sapphire (Al2O3), Si-for-Al substitution adjacent to a Si-for-Al substitution, charge state -2
functional: r2SCAN
remark: leaves out electrons in basins with no nucleus
Bader charge of O (mean over 3 atoms 1.8 Å from the defect's centre): -1.66 e
Bader charge of O (mean over 3 atoms 2.4 Å from the defect's centre): -1.69 e
Bader charge of Al (one atom 3.2 Å from the defect's centre): 2.51 e
Bader charge of O (mean over 3 atoms 3.4 Å from the defect's centre): -1.64 e
Bader charge of O (mean over 3 atoms 4.2 Å from the defect's centre): -1.69 e
Bader charge of Al (one atom 4.2 Å from the defect's centre): 2.47 e